{"compound": "Sr2YNbO6", "space_group": "P4/mmm", "method": "GGA-PBE", "remark": "doubtful", "harmonic average of the effective mass of holes over crystal directions [mₑ]": 0.685}
{"compound": "ordered Sc₀.₅Al₀.₅N", "space_group": "No. 187", "method": "GGA-PBEsol", "harmonic average of the effective mass of holes over crystal directions [mₑ]": 0.379}
{"compound": "BaCaSn₂O₆", "space_group": "No. 123", "method": "GGA-PBE", "remark": "doubtful", "harmonic average of the effective mass of holes over crystal directions [mₑ]": 1.066}
{"compound": "K₃RbCr₂O₈", "space_group": "No. 164", "method": "GGA-PBE", "remark": "doubtful", "harmonic average of the effective mass of holes over crystal directions [mₑ]": 4.746}
{"compound": "Li₂P₃", "space_group": "No. 12", "method": "rev-vdW-DF2", "harmonic average of the effective mass of holes over crystal directions [mₑ]": 0.776}
{"compound": "monoclinic HfO2", "space_group": "P21/c", "method": "GLLB-SC", "remark": "doubtful", "harmonic average of the effective mass of holes over crystal directions [mₑ]": 3.584}
{"compound": "willemite-II Si₃N₄", "system": "+1.6% uniaxial deformation along [001]", "method": "GGA-PBEsol", "remark": "doubtful", "harmonic average of the effective mass of holes over crystal directions [mₑ]": 1.296}
{"compound": "TaN", "space_group": "I41md", "system": "-1% biaxial strain in the (001) plane", "method": "GGA-PBEsol", "harmonic average of the effective mass of holes over crystal directions [mₑ]": 0.172, "E(ε) − E(0) [meV per atom]": 5.988, "mean biaxial stress (tension positive) [GPa]": -9.120}
{"compound": "In₂AlAs₃", "space_group": "No. 6", "system": "+2.4% uniaxial deformation along [100]", "method": "r²SCAN", "harmonic average of the effective mass of holes over crystal directions [mₑ]": 0.111, "E(ε) − E(0) [meV per atom]": 4.155, "σ_uniaxial (tensile > 0) [GPa]": 2.130}
{"compound": "SnSi₁₁", "space_group": "No. 8", "method": "GFN1-xTB (tight binding)", "remark": "doubtful: the gap is so narrow that the bands may be inverted", "harmonic average of the effective mass of holes over crystal directions [mₑ]": 0.307}
{"compound": "ordered WSe₁.₅S₀.₅", "system": "nanosheet, uniaxially strained by +3% along a shortest lattice vector", "method": "GFN1-xTB (tight binding)", "harmonic average of the effective mass of holes over crystal directions [mₑ]": 0.756, "E(ε) − E(0) [meV per atom]": 8.553, "2D uniaxial stress σ (positive in tension) [N/m]": 2.844}
{"compound": "Ge₂SiN₄", "space_group": "No. 9", "system": "-3% uniaxial deformation along [010]", "method": "r²SCAN+D3(BJ)-ATM", "remark": "doubtful", "harmonic average of the effective mass of holes over crystal directions [mₑ]": 1.326}
{"compound": "Pb₆S₅Se", "space_group": "No. 164", "system": "(0001) plane strained biaxially by +1.5%", "method": "revPBE", "harmonic average of the effective mass of holes over crystal directions [mₑ]": 0.159}
{"compound": "ScGaN2", "space_group": "R-3m", "system": "on the lattice of ScAlN2", "method": "GGA-PBEsol", "harmonic average of the effective mass of holes over crystal directions [mₑ]": 0.601}
{"compound": "Cs2TiCl6", "space_group": "Fm-3m", "system": "at 4 GPa", "method": "r²SCAN", "remark": "doubtful", "harmonic average of the effective mass of holes over crystal directions [mₑ]": 1.515}
{"compound": "AlB₂N₃", "space_group": "No. 36", "system": "(010) plane strained biaxially by +0.8%", "method": "r²SCAN", "harmonic average of the effective mass of holes over crystal directions [mₑ]": 1.012, "E(ε) − E(0) [meV per atom]": 1.505, "mean biaxial stress (tension positive) [GPa]": 4.516}